First-principles data

RPBE//r²SCAN+rVV10 predicts that the etch step CHF3(g) → CHF2 (on 2 Cu) + F (on 2 Cu) (CHF3 breaking its C-F bond) on clean Cu(110) surface (surface area of 1.08 nm² per cell) (remark: not checked against measurements) has an activation energy from the adsorbed state of 1.49 eV, an E$_{TS}$ − E$_{separated}$ reactants of 1.72 eV, a reverse activation energy of 1.36 eV and a largest cumulative energy rise between any state and a later one on the reaction pathway of 1.72 eV.

rev-vdW-DF2//r²SCAN+rVV10 gives the reaction OH* + AcOH → OAc* + H2O (surface group's replacement) on α-cristobalite SiO$_2$(101) with a single-silanol surface concentration of 4.9 × 10¹⁴ cm⁻² (in-plane supercell area of 1.63 nm²) (remark: not checked against measurements) an activation energy from the adsorbed state of 1.24 eV, a barrier height measured from the separated reactants of 0.33 eV and a reverse barrier from the adsorbed products of 0.73 eV.

RPBE//r²SCAN+rVV10 gives the etch step (*Si)2(*SiBr)SiBr + H(g) → (*Si)(*SiBr)SiHBr + *Si• (H• breaking the Si-Si back bond) on (2×1)-reconstructed Si(100) carrying one Br on every dimer atom (surface area of 1.18 nm² per cell) (remark: r2SCAN+rVV10 missed its lab check on barriers; semilocal DFT tends to lower or remove radicals' barriers; the saddle may be that of another motion) an activation energy from the adsorbed state of 0.14 eV, an E$_{TS}$ − E$_{separated}$ reactants of 0.22 eV, a reverse activation energy of 0.72 eV and a largest cumulative energy rise between any state and a later one on the reaction pathway of 0.22 eV.

rev-vdW-DF2 on r²SCAN+rVV10 geometries predicts that the reaction Nb-O + CH3OH → Nb-OCH3 + H-O of one molecule with one Nb-O bond in amorphous Nb2O5 (at one 1.83 Å bond picked as typical, with the attacked Nb bonded to 5 O, and the leaving O to 2 Nb at an angle of 136° to the bond) (remark: barely checked against measurements; a learned potential made the glass; other bonds change too; probably about 0.2 eV too low, to judge by coupled cluster on molecules; the search is unsure in glasses with a metal; includes the molecule's move from another atom, where it may react more easily; the attacked bond doesn't fully break; the search may have missed a lower form) has an activation energy E$_a$ from the lowest-energy pre-reaction state at the bond of 0.98 eV.

rev-vdW-DF2//r²SCAN+rVV10 predicts that the reaction AlCl3(g) → AlCl2* + Cl* (dissociative adsorption; AlCl2 goes to the Ge rest atom and Cl to the Ge adatom) at an adatom and the nearest rest atom (bare Ge and bare Ge) on clean Ge(111)-(2×2) with adatoms (A = 1.66 nm² per surface cell) (remark: r2SCAN+rVV10 missed its lab check on barriers; the saddle may be that of another motion) has an activation energy from the adsorbed state of 0.87 eV, an E$_{TS}$ − E(separated reactants) of -0.56 eV and a reverse activation energy of 0.00 eV.

ωB97M-V//r²SCAN+rVV10 predicts that the reaction O-AlMe2* + H2O → O-AlMe(OH)* + CH4 (co-reactant's ligand exchange; following O-H* + AlMe3 → O-AlMe2* + CH4; the grafted Al is bonded to one O and one OH of the surface) on amorphous HfO2 with 6.7 OH per nm² (1.19 nm² cell) (remark: r2SCAN+rVV10 missed its lab check on barriers; a higher saddle may lie on the way; one patch of a glass that a learned potential made; the barrier may be largely the molecule's release from another site) has a reaction barrier, largest energy increase from a minimum to a saddle of 1.03 eV, an E$_{TS}$ − E(separated reactants) of 0.30 eV and an overall reaction barrier, maximum energy rise from any state to a subsequent state, including product desorption of 1.03 eV.

rev-vdW-DF2 on r²SCAN+rVV10 geometries gives the reaction Si-O + NH3 → Si-NH2 + H-O of one molecule with one Si-O bond in CaMgSi$_2$O$_6$ in the amorphous state (at one 1.62 Å bond picked for a low transition state, with the attacked Si bonded to 4 O, and the leaving O to 1 Si, 2 Mg and 1 Ca at angles of 77°, 96° and 147° to the bond) (remark: barely checked against measurements; a learned potential made the glass; other bonds change too; probably about 0.2 eV too low, to judge by coupled cluster on molecules; the search is unsure in glasses with a metal; the highest of 3 saddles; includes the molecule's move from another atom, where it may react more easily; the attacked bond doesn't fully break) an activation energy E$_a$ from the lowest-energy pre-reaction state at the bond of 1.54 eV.

r²SCAN+rVV10 predicts that the reaction I* + H* → HI(g) (recombinative desorption) at the two atoms of one dimer (Ge-I and Sn-H) on otherwise H-terminated Ge(001)-(2×1) (A = 2.56 nm² per surface cell) (remark: this method missed its lab check on barriers) has an E$_a$ of 1.60 eV, a reverse barrier from the adsorbed products of 0.01 eV and an overall reaction barrier, maximum energy rise from any state to a subsequent state, including product desorption of 2.06 eV.